First-principles data

formula; symmetry; case; method; remark; result; observed
a bilayer of GaSe-type Ga2SeTe (Te-Ga-Ga-Se from the bottom) on SnSe2 with its upper layer shifted 1/6 of the cell's long diagonal from AbC CaaC stacking; -; sites lettered from the bottom, anions in capitals, strained to a common lattice, AbC AbbA is at 1/3; r²SCAN+rVV10; "not checked against measurements; rough, as the gap is nearly or fully closed"; "energy relative to AbC AbbA stacking 52.30 meV per unit cell; vdW gap d_vdW (atomic plane to atomic plane) 3.764 angstrom; potential step ΔV (upper minus lower vacuum) -134.3 mV"; -
dissociation of Ir(cyclo[CCHCHCHCH])(COD)* into Ir(COD)* and cyclo[CCHCHCHCH]* on the Ir(111) surface; -; cod: 1,5-cyclooctadiene; harmonic transition-state theory on optB88-vdW//rev-vdW-DF2; "the same calculation in rev-vdW-DF2 missed its lab check on barriers; an adsorbate's ring lies on the surface, and has nearly left its metal; the saddle has no imaginary mode on a rigid slab"; "base-10 logarithm of the forward reaction rate constant in s⁻¹ at 200 °C 7.9; base-10 logarithm of the forward reaction rate constant in s⁻¹ at 300 °C 8.8; base-10 logarithm of the forward reaction rate constant in s⁻¹ at 400 °C 9.5"; -
bixbyite In2O3; Ia-3; Ga on In's site next to a vacancy of In, on the In site with 6 O neighbours at a mean 2.19 Å and the In site with 6 O neighbours at a mean 2.19 Å, net spin 1 μB at charge 0 and 0 μB at charge -1; HSE06 + one-dimensional multiphonon theory; "a lower electronic state was found; the host also self-traps holes; from an extrapolated curve; other routes probably dominate; near or past the s-wave limit, so it only shows fast capture; such values missed their lab check badly, and real capture can be far faster"; "direct MPE hole capture cross section at 300 K (initial charge -1) 2.9e-15 cm²; direct MPE hole capture cross section at 450 K (initial charge -1) 4.9e-15 cm²; C_p (300 K, direct multiphonon capture, defect charge q = -1 before capture) 1.5e-08 cm³/s; thermal activation energy of σ_p near 300 K, hole capture by the defect in charge state -1 0.03 eV"; -
hydroxylated wurtzite ZnO(0001) bearing 5.6 bridging OH groups per nm²; -; reaction O-H* + SiCl4 → O-SiCl3* + HCl (first ligand exchange), simulation box cross-sectional area: 1.08 nm2; r²SCAN+rVV10; the polar slab has an unscreened field; "position of the slab's highest filled level on the vacuum scale prior to the reaction step -4.21 eV; slab LUMO energy relative to vacuum before the reaction step -2.68 eV"; -
polar orthorhombic (Pca21) Hf₀.₅Zr₀.₅O₂ with Sc on 12.5% of the cation sites and compensating vacancies on 3.12% of the O sites; -; +2% biaxial strain relative to the polar phase's (001) plane, lowest-energy orientation for this phase, one Hf₁₄Zr₁₄Sc₄O₆₂ SQS cell; r²SCAN+rVV10; -; "mean net Bader charge of Sc 2.12 e; mean net Bader charge of Hf 2.73 e; mean net Bader charge of Zr 2.68 e; mean net Bader charge of O -1.36 e"; -
a-Ga-Zn-O (cation ratio Ga:Zn = 1:1); -; "O atom (bonded to 2 Ga and 1 Zn; to 2 Ga and 2 Zn without the defect; 3.32 Å from the defect) at interstitial H (charge -1; as H on metal; nearest metals Zn at 1.7 Å, Zn at 1.7 Å, Ga at 3.1 Å, Ga at 3.2 Å and Ga at 3.4 Å)"; r2SCAN; "not checked against measurements; a learned potential made the glass; usually not the lowest form at this charge; without the cell's charged background, about 0.2 eV higher per unit of positive charge; with the core hole its sign may differ"; "initial-state O 1s core-level binding energy shift relative to the O average in the defect-free film -0.52 eV; initial-state contribution to the O 1s binding energy shift, referenced to the same atom with no defect present -0.14 eV"; -
β-Si₃N₄(0001) surface with 6.0 Cl atoms and 6.0 NH groups per nm²; -; etch step (*N)2(*NH)SiCl + HCl(g) → (*N)(*NH)SiCl2 + *NH (HCl breaking the Si-N back bond (to *N)), simulation box with 1.50 nm² in-plane area; RPBE//r²SCAN+rVV10; "r2SCAN+rVV10 missed its lab check on barriers; a higher saddle may lie on the way; the product is barely a minimum; the saddle covers only a later part of the step; the saddle covers only part of the step; the saddle may be that of another motion"; E_a,rev 0.01 eV; -
hexagonal Co (cobalt metal); P6₃/mmc; (30-31)-oriented surface, miscut from (10-10), no reconstruction, short first interlayer spacing on the terrace, second-lowest-energy step-edge termination (PBEsol), minimum coordination number 6 at Co; LDA on rescaled PBEsol geometries; not checked against measurements; E_vac − E_F 4.86 eV; Co (phase not stated): work function = 5 eV (typical literature value)
the gas-phase oxidative addition Ir(CH2CHCH2)(CO)2 + CH4 → IrH(CH2CHCH2)(CH3)(CO)2; -; -; PBE0-D3(BJ)//ωB97X-D3(BJ); the same calculation in ωB97M-V missed its lab check on activation energies; H(TS) − H(separated reactants) at 298 K on the singlet (S = 0) surface 126.2 kJ mol⁻¹; -
amorphous In-Ga-Zn-O (In:Ga:Zn = 1:2:1); -; "O atom (bonded to 1 In and 2 Ga; 1.92 Å from the defect) at interstitial H (charge -1; as a hydroxyl; nearest metals Ga at 2.3 Å, Ga at 2.4 Å, In at 2.5 Å, Ga at 2.6 Å and In at 2.9 Å)"; LAK on r²SCAN geometries; "such values missed their lab check; a learned potential made the glass; metals trap two of the electrons, and in HSE06 such forms are almost never as stable as charge +1; includes a lasting rearrangement of the glass"; ¹⁷O C_Q 5.02 MHz; -
hexagonal VSi₂ (vanadium disilicide); P6₂22; unsupported 1.05-nm-thick nanosheet with (0001) faces, made, thickness of 5 atomic planes; PBEsol on rescaled r²SCAN geometries; not checked against measurements; "excess energy with respect to bulk at 0 K 0.354 eV/atom; (E − E_bulk)/A at 0 K (A the nominal surface area) 2.40 J/m2"; -
Si(100)-(2×1), with one H on each dimer atom, then modified (added HCl: 5.1 per nm²); -; recoil ejection of H from the surface, kick along the outward normal to the H atom, which has 1 H-Si bond to the surface and lies 1.55 Å below the highest atom, 1.18 nm² cell at 0 K, one trajectory after a recoil of 4.123 eV; r²SCAN molecular dynamics; -; "maximum force opposing ejection of the H atom 2.81 eV/Å; H rise at F_max 0.89 angstrom; trajectory angle to the surface normal upon detachment of the hydrogen 69 degrees; E_∥ of H as it clears the surface 0.16 eV; instantaneous kinetic energy of the substrate atoms as the H breaks clear 0.08 eV; max. displacement in the slab as the H gets clear 0.47 angstrom"; -
interstitial H near the monoclinic HfO₂(001)/amorphous SiO₂ interface; -; 0.2 Å from interface 2 in a-SiO₂, bonded to 1 O for q = +2 and to 1 Hf + 1 Si for q = -1; r2SCAN; "one site in one model; the same calculation in HSE06 missed its lab check"; ε(+1/-1) − E_VBM (monoclinic HfO₂) 3.30 eV; -
TaI₅ + BCl₃ → TaClI₄ + BCl₂I ligand-exchange transition state in the gas phase; -; singlet pathway, elementary step 2 of 2; ωB97X-D3(BJ); -; "Ta–I distance (bond broken in the reaction) 2.96 angstrom; MBO(Ta–I) for the bond broken during the reaction 0.54; B–Cl distance (bond broken in the reaction) 2.45 angstrom; MBO(B–Cl) for the bond broken during the reaction 0.30; separation of the tantalum and chlorine atoms between which the reaction forms a bond 2.40 angstrom; Mayer bond index of the Ta-Cl bond that the reaction creates 0.88"; -
an O vacancy with added H near the interface of amorphous Al2O3 on ZnO(11-20); -; 0.5 Å into the ZnO from interface 1; TASK; "one site in one model; shallow levels aren't counted; the passivant doesn't stay bonded at the defect; its depth differs with its charge"; "equilibrium trap charge state with the Fermi level at E_v of ZnO 3 e; most stable defect charge when the Fermi energy is at the bottom of the ZnO conduction band 1 e"; -
reaction Ni(CO)4* → Ni(CO)3* + CO* on Ni-terminated δ-Ni2Si(100) (axes b < a < c) precovered with 7.6 H per nm²; -; slab area 1.05 × 10⁻¹⁴ cm² per cell; rev-vdW-DF2; "the barrier may be too high, as the path starts above the reactants' lowest state; the layer rearranges into a higher form than its reference, and a lower one may exist"; "Ni-C bond length in the transition state (breaking bond) 2.74 angstrom; ν‡ (magnitude of the imaginary frequency, fixed slab) 24 cm^-1; q_Bader(ads) at the TS -0.50 e; ΔZPE‡ (forward) 0.00 eV"; -
3C-carborundum; F-43m; fluorine at the carbon position, net charge +2, 1 unpaired e⁻, 1E20 defects/cc, free-carrier scattering omitted; HSE06 (partly with r²SCAN force constants) + T-matrix and Boltzmann transport; "the same calculation in r2SCAN missed its lab check on dopants that give free carriers; leaves out scattering by the defect's spin or reorientation; from a small supercell, whose images affect the defect strongly; rough, as an atom is too loosely held to be harmonic"; "average inverse relaxation time for phonon-defect scattering at 2 THz (mass term only) 0.0041 ns⁻¹; average inverse relaxation time for phonon-defect scattering at 3 THz (mass term only) 0.022 ns⁻¹; average inverse relaxation time for phonon-defect scattering at 4 THz (mass term only) 0.075 ns⁻¹; average inverse relaxation time for phonon-defect scattering at 6 THz (mass term only) 0.48 ns⁻¹; average inverse relaxation time for phonon-defect scattering at 8 THz (mass term only) 2.4 ns⁻¹; average inverse relaxation time for phonon-defect scattering at 12 THz (mass term only) 2.7 ns⁻¹"; -
bare rutile TiO2(110); -; ordered monolayer of the phosphonic acid C11H26NO3P (R-PO(OH)2 → RPO3H* + H*, R = 11-aminoundecyl, H* on a surface anion); rev-vdW-DF2; "not checked against measurements; sensitive to the slab's thickness; a small difference, which magnifies errors; at one density or more, protons moved, so the layer isn't quite the equation's product"; incremental reaction energy per added molecule (2.61 → 3.49 nm⁻², negative if exothermic) -2.8 eV; -
CuCl2(001); -; reaction Cu(Me2amd)* + Cl* + H(Me2amd)(g) → Cu(Me2amd)2* + HCl(g) (Me2amd = N,N'-dimethylacetamidinate) at a top Cu atom (originally bonded to 4 Cl), 1.67 nm² cell; HSE06-D3(BJ)//r²SCAN+rVV10; "not checked against measurements; a ligand is more a radical than an anion; a lower magnetic state may exist; a state is an ion pair, not a neutral adsorbed molecule; a state may be metastable; an electron also moves, which the equation doesn't show; its electronic state is in doubt"; energy of reaction for ligand uptake 1.08 eV; -
a-In-Ga-O (cation ratio In:Ga = 1:5); -; "Ga atom (bonded to 4 O; 3.22 Å from the defect) at an O vacancy (charge 0; the missing O was bonded to 1 In and 2 Ga; nearest metals Ga at 1.5 Å, In at 1.8 Å, Ga at 2.3 Å, Ga at 3.2 Å and Ga at 3.4 Å)"; LAK on r²SCAN geometries; "such values missed their lab check; a learned potential made the glass"; nuclear quadrupole coupling constant C_Q of ⁷¹Ga -6.7 MHz; -
reaction Co(acac)2* → Co(acac)* + acac* on Co/Si-terminated CoSi(100) precovered with 1.9 acac per nm²; -; 1.56 nm² cell, acac: acetylacetonate; RPBE//rev-vdW-DF2; "a lower path may have been missed; only an estimate, as no saddle converged; the reactant is unbound in this method, so this means little"; activation energy (E_a) relative to the adsorbed reactant state 3.12 eV; -
ferroelectric lithium metaniobate; R3c; manganese at the lithium position; r²SCAN with HSE06 band edges; "less sure for a partly filled d or f shell; an unsure finite-size correction; the carriers may be the host's own; a charge may not be stable; the host's gap is unsure; this method missed its lab check"; "(+6/+5) defect level above the top of the valence band 0.46 eV; (+6/+5) defect level below the bottom of the conduction band 4.57 eV"; -
amorphous In-Ga oxide (In:Ga = 1:2); -; "O atom (neighbours Ga at 1.91 Å (which has 5 O), Ga at 1.93 Å (4 O), In at 2.21 Å (6 O), In at 2.35 Å (5 O); 2.06 Å from the defect) at an O vacancy (charge +2; the missing O was bonded to 1 In and 2 Ga; nearest metals In at 1.9 Å, Ga at 2.0 Å, Ga at 2.1 Å, In at 3.3 Å and In at 3.4 Å)"; LAK with a full core hole on r²SCAN geometries; "such values missed their lab check; a learned potential made the glass; includes a lasting rearrangement of the glass"; "O K-edge absorption onset shift relative to the same atom without the defect 0.11 eV; change in oxygen K-edge X-ray absorption centroid energy from that of the same atom without the defect -0.94 eV"; -
shorted metal/Al₀.₈₆B₀.₁₄N/metal structure ((0001)-oriented wurtzite film, Ti(0001) electrodes); -; monodomain ordered-alloy slab of 8 cation planes, minority cations forming zigzag chains, hcp Ti strained to be commensurate with the slab; spin-polarized r²SCAN+rVV10 on geometries relaxed without spin; "the same calculation in r2SCAN+rVV10 missed its lab check; an electrode reconstructed; an interface reacted; includes any change in the interface's bonding"; ΔΦ_B for electrons (P away from electrode − P toward electrode) 0.00 eV; -
Al(NH₂)₂(NH₃)–NHAl(NH₂)₂(NH₃) + H2O (aqueous Al–N cleavage, AlN cluster model); -; hydrolysis in pure H₂O, 3 explicit waters in addition to the reactants; PBE0-D3(BJ)/SMD//B3LYP-D4; "this method missed its lab check; the metal has fewer neighbors than in many solids, so may react far more easily than its film; the metal may hold too few waters; ωB97M-V's barriers on metals are below measured ones; forms with a further bridge, which can be much lower, were left out"; "activation free energy at 25 °C (largest rise from the reactants or any earlier minimum) 32.4 kJ mol⁻¹; log10 of the reaction rate per bond in 1/s from the Eyring equation for pure water at 25 °C 7.1"; -
monolayer MoSe₂ with an adsorbed Pt_3 cluster; -; lowest-energy structure found, unreacted with the surface; PBEsol; the same calculation in r2SCAN+rVV10 missed its lab check; "energy per atom to break the cluster up completely into isolated adatoms on the surface 0.49 eV; ΔE for detaching one adatom to infinite separation on the surface 1.37 eV; energy per atom relative to the bulk metal 2.49 eV"; -
corundum (aluminum(III) oxide); -; carbon–yttrium defect pair (C_{Al}–Y_{Al}), charge +2, spin 1/2, about C1 symmetry, nucleus: O with 4 Al at 1.88 to 2.05 Å, 2.34 Å from the atom with the most spin; PBEsol on HSE06 geometries; -; "a_iso(¹⁷O) -22.4 MHz; ¹⁷O anisotropic hfi parameter (A∥ − a)/2 -36.3 MHz; electric quadrupole interaction constant eQV_zz/h of O-17 -1.68 MHz; spin-up minus spin-down electron count in the atom's Voronoi cell 0.225 electrons"; -
product complex (PC) for the ligand exchange Mo(CH₂CHCH₂)₄(g) + AlH₃(g) → MoH(CH₂CHCH₂)₃(g) + AlH₂(CH₂CHCH₂)(g); -; multiplicity: singlet; ωB97X-D3(BJ); -; "Mo–C distance (bond broken in the reaction) 4.17 angstrom; MBO(Mo–C) for the bond broken during the reaction 0.02; Al–H distance (bond broken in the reaction) 1.71 angstrom; MBO(Al–H) for the bond broken during the reaction 0.44; separation of the molybdenum and hydrogen atoms between which the reaction forms a bond 1.78 angstrom; Mayer bond index of the Mo-H bond that the reaction creates 0.50"; -
gaseous TaH2Cl; -; name: chlorodihydridotantalum; binary-encounter-Bethe (BEB) theory on G0W0 levels//ωB97X-D3(BJ); not checked against measurements; "total EI cross section (50 eV) 9.91 Å²; total EI cross section (70 eV) 10.0 Å²; total EI cross section (100 eV) 9.46 Å²; total EI cross section (200 eV) 7.19 Å²; total EI cross section (500 eV) 4.10 Å²; total EI cross section (1000 eV) 2.45 Å²"; -
bare monoclinic ZrO2(-111); -; "C atom (bonded to 3 H and Si; one of 3 alike) of intact adsorbed SiHMe3, coverage 0.75 per nm²"; r²SCAN ΔSCF on r²SCAN+rVV10 geometries; "its lab check passed, but had no case like this; at best metastable, as a reacted form is lower"; C 1s core-level binding energy (CLBE, from the surface's pre-adsorption vacuum level, aligned to one measured peak) 289.68 eV; -
W(110) (clean surface); -; "surface W atom (bonded to 10 W, and to C of the adsorbate; level with the adsorbate-free surface's top heavy atom; one of 2 alike) beside intact adsorbed benzaldehyde, coverage = 0.88/nm2"; r²SCAN on r²SCAN+rVV10 geometries; -; "Bader effective charge of tungsten in the ground state 0.11 e; atoms-in-molecules (AIM) charge on W with the core vacancy present and its charge counted -0.47 e"; -
HCO* dissociating to CH* + O* on Al/Cu-terminated θ-CuAl₂(101); -; -; harmonic transition-state theory on rev-vdW-DF2; "this method missed its lab check on barriers; the surface itself rearranges"; "base-10 logarithm of the forward reaction rate constant in s⁻¹ at 200 °C 12.2; base-10 logarithm of the forward reaction rate constant in s⁻¹ at 300 °C 12.4; base-10 logarithm of the forward reaction rate constant in s⁻¹ at 400 °C 12.5"; -